formula	case	theory	remark	result
β-trisilicon tetranitride	phosphorus at the silicon position adjacent to hydrogen in an interstitial position, charge +1, spin 1/2, about C1 symmetry, nucleus: Si with 4 N at 1.73 to 1.74 Å, 2.66 Å from the atom with the most spin	HSE06	this charge is never the stable one; the isotropic part lacks core polarization	isotropic ²⁹Si hyperfine coupling a -2.73 MHz; axial ²⁹Si hyperfine coupling b (A∥ = a + 2b) -0.50 MHz
methylated a-SiO₂ (SiOCH model) with 2.8 Si-CH₃ and 1.4 OH per nm²	full inhibitor layer of butyltrihydroxysilane (bound by Si(nBu)(OH)3 → SiC4H11O3* + H*, opening a bond of the surface), 1.45 nm² slab cell, inhibitor loading 2.8 molecules/nm²	optB88-vdW//r²SCAN+rVV10	r2SCAN+rVV10 missed its lab check on layers' densities and losses; one patch of a glass that a learned potential made; the slab may have a lower form	mean reaction energy per molecule -1.84 eV; reaction energy of putting back the most weakly held molecule -1.88 eV
α-aluminium oxide	osmium at the aluminum position, total spin moment of 2 μB in the +3 charge state and 3 μB in the +2 charge state	HSE06	such barriers missed their lab check, and real ones can be far lower	classical capture barrier from the configuration-coordinate curves (hole capture at charge +2) 0.19 eV; Marcus capture barrier (hole capture at charge +2) 0.19 eV
the reaction NH2* → NH* + H* on Mo/N-terminated β-Mo2N(001)	-	harmonic transition-state theory on r²SCAN+rVV10//rev-vdW-DF2	the same calculation in rev-vdW-DF2 missed its lab check on barriers	log10 of the forward rate constant in s⁻¹ (200 °C) 1.5; log10 of the forward rate constant in s⁻¹ (300 °C) 3.5; log10 of the forward rate constant in s⁻¹ (400 °C) 5.0; log10 of the backward rate constant in s⁻¹ (300 °C, per site at unit coverages) 0.4